First-principles data

Formula; Case; Theory; Remark; Stable charge state at the a-Si₃N₄ VBM [e]; Stable defect charge for the Fermi level at the bottom of the conduction band of amorphous Si₃N₄ [e]
a Si dangling bond (backed by three N) near the interface of SiO2 on Si3N4; 2.0 Å into the amorphous Si3N4 from interface 1; HSE06 hybrid DFT; "one site in one model; shallow levels aren't counted"; 1; -1